Computed values

When a neutral Ge_Ni center in Ge2Ni (space group Fm-3m) (supercell size: 24 atoms) is calculated with GGA-PBEsol, the average DOS within approximately ±0.4 eV of the Fermi level is 0.390 states/eV per atom.
We ran HSEsol on a CP2Sc4(010) slab (space group Pbam) (slab thickness = 15.5 Å) and found that its average DOS within approximately ±0.2 eV of the Fermi level is 0.591 states/eV per atom.
We ran GGA-PBEsol on a CoMnRuV(110) slab (space group F-43m) (slab thickness = 6.2 Å) (remark: doubtful) and found that its surface energy per unit area is 2.64 J/m2.
When a 2D sheet of Cu2Te3Ti (space group P21/m) (1-layer-thick film) is calculated with r²SCAN+SOC, the average DOS within approximately ±0.2 eV of the Fermi level is 0.199 states/eV per atom.
When BeP2 (space group C2/c) is calculated with DD-r²SCANH, the computed maximum gap around the Fermi energy is 1.653 eV and the computed energy separation between the highest filled and lowest empty states is 1.653 eV.
When a Cd2Hg2SSe3(11-20) slab (space group P3m1) (slab thickness = 6.4 Å) is calculated with GGA-PBEsol, the computed direct band gap is 1.454 eV.
We ran HSE on a P_S center (next to 4 Hg) in Hg3S2Se2Zn (space group Pmm2) (1 of 8 replaced) and found that its computed maximum gap around the Fermi energy is 0.389 eV and its computed energy separation between the highest filled and lowest empty states is 0.000 eV.
We ran GGA-PBEsol on AlN4ScY2 (space group C2/m) and found that its minimum nearest-neighbour distance is 2.174 Å.
We ran r²SCAN on a (11-20) film of MgZn3Te4 (about 11 Å thick, with Se for the outermost Te) and found that its electron affinity (EA) is 3.08 eV.
We ran GGA-PBEsol on a CuSb2Tb(100) slab (space group P4/nmm) (slab thickness = 4.3 Å) and found that its mean nearest-neighbour distance is 2.741 Å, its extent of the slab's atomic coordinates along the surface normal is 3.307 Å and its minimum nearest-neighbour distance is 2.576 Å.
When a film, in (001) orientation, of BiSc3Te2 (roughly 12 angstroms thick, using the ordered phase's crystallographic axes, outermost tellurium atoms replaced by sulfur) is calculated with mBEEF, the E_vac − EF is 3.07 eV.
When W substituting for Ti (site 2 of 3) in HfTi3N4 (space group C2/m) (1 in 18) is calculated with HSE, the average DOS within approximately ±0.4 eV of the Fermi level is 0.314 states/eV per atom.
We ran GGA-PBEsol on ordered Mo0.5W0.5O3 (space group P4mm) (remark: doubtful: the cell and its end members may not have kept one structure) and found that its alloy formation enthalpy from the P4/nmm parent compounds WO3 and MoO3 is 3.289 meV per atom.
We ran HISS on Sb substituting for Te in a sheet of Li2TeI6 (1 in 7) and found that its computed maximum gap around the Fermi energy is 1.974 eV, its computed energy separation between the highest filled and lowest empty states is 0.698 eV, its net spin magnetisation per cell is 1 μ_B and its largest single-site spin moment (m_max) is 0.109 μ_B.
We ran r²SCAN+D3(BJ) on a S3SnZr(010) slab (space group Pnma) (slab thickness = 5.5 Å) and found that its electron affinity (EA) is 4.22 eV.
We ran HSE on Cd3SnSe4 (space group P4/mmm) and found that its average DOS within approximately ±0.4 eV of the Fermi level is 0.098 states/eV per atom.